First-principles data

| formula | symmetry | theory | remark | result | experiment |
|---|---|---|---|---|---|
| orthorhombic Sr2CaMoN4 | #31 | DFT-r2SCAN | - | n(Mo 4d) per atom summed over filled states 3.8; Mo 4d-band center vs. VBM (occupied states) -3.19 eV; n(N 2p) per atom summed over filled states 4.4; N 2p-band center vs. VBM (occupied states) -1.70 eV | - |
| orthorhombic Nd3Tl5 | #63 | DFT-r2SCAN | metallic, and in good metals electrons carry most of the heat | K/μ 2.35; longitudinal sound velocity 2.92 km s⁻¹; shear wave velocity 1.52 km s⁻¹; mean sound velocity v_m 1.70 km s⁻¹; θ_Debye 166 K; minimum lattice thermal conductivity κ_min 0.36 W/(m K) | - |
| orthorhombic WMo5 | #65 | DFT-r2SCAN | - | ε′(633 nm) 3.9; ε″(633 nm) 31 | - |
| rhombohedral Ga2S3 | #166 | r2SCAN+rVV10 shifted to the HSE06 gap | - | n_∞ 2.92; electronic contribution to the dielectric constant 8.50; real refractive index (589 nm) 3.01; long-wavelength birefringence 0.013; double refraction for 589 nm light 0.097; photon energy hν at the 1 per micron onset of direct absorption 1.50 eV | Ga2S3 (β, monoclinic, Cc): size of the birefringence 0.0239 (single crystal); Ga2S3 (γ, F-43m): electronic permittivity 5.8 (298 K, infrared reflectivity) |